DFT results

## MgSb2F12 (P-1)
vdW-DF2 results
formation energy: -2.66 eV per atom

## YCoAl2 (#63), uniaxial strain ε = +1.5% along [100]
HISS results
remark: without LO-TO splitting
highest zone-center phonon frequency: 349 cm⁻¹